Computed values

## Ba2LaFe3O9 (space group P-3m1)
LDA results
a: 5.425 Å
c-axis length: 6.612 Å
mass density: 7.144 g/cm^3
mean nearest-neighbour distance: 2.067 Å

## Mo2S3Se, 2D form
HSE06@PBE results
remark: doubtful
IP: 5.71 eV

## SiGe (space group Ama2), +1.6% strain applied along the [100] axis
LDA results
strain energy E_s: 2.361 meV per atom
applied uniaxial stress (σ > 0 for tension): 2.259 GPa

## Ti3Nb2C2N3 (space group Imm2)
MACE-MPA-0 (machine-learned potential) results
arithmetic mean of the Voigt and Reuss shear moduli: 158.7 GPa
E_Hill: 400.4 GPa
Poisson's ratio (Voigt–Reuss–Hill average): 0.261
isotropic aggregate V_P: 8.790 km s⁻¹
shear sound speed (polycrystalline): 4.996 km s⁻¹
θ_D from elastic constants: 759.3 K

## GaAlBN3 (space group P3m1), at 6 GPa
r2SCAN results
calculated E_gap: 3.38 eV

## Pb6SeTe5 (space group P2/m), applied [100]–[001] shear of +4.5%
PBE results
electron effective mass m*: 0.13 m_e

## LiGaO2 (space group P4/mmm), -1.6% strain applied along the [001] axis
SevenNet-l3i5+D3(BJ) (machine-learned potential) results
strain energy E_s: 3.204 meV per atom
applied uniaxial stress (σ > 0 for tension): -7.807 GPa

## Ta2O5 (space group Pbam), applied [100]–[010] shear of +2.4%
PBEsol results
strain energy E_s: 0.944 meV per atom
σ_shear: 0.716 GPa